{"formula": "LaPd2Au", "sg": "R-3m", "xc": "DFT-PBEsol", "remark": "without LO-TO splitting", "highest-frequency Γ mode without LO–TO splitting [cm^-1]": 171}
{"formula": "tetragonal HfTiAu", "sg": "P4/nmm, No. 129", "xc": "DFT-HSE06", "remark": "without LO-TO splitting", "highest-frequency Γ mode without LO–TO splitting [cm^-1]": 313}
{"formula": "cubic AlIn3Se4", "sg": "Pm-3m, No. 221", "case": "keeping the AlIn3Te4 lattice", "xc": "DFT-HSE06", "remark": "without LO-TO splitting", "highest-frequency Γ mode without LO–TO splitting [cm^-1]": 113}
{"formula": "tetragonal KMg4SbBi2", "sg": "P4/mmm, No. 123", "case": "uniaxially strained by +2.4% along [001], zero transverse strain", "xc": "WC", "energy relative to the unstrained structure [meV/atom]": 2.075, "applied uniaxial stress (σ > 0 for tension) [GPa]": 0.851}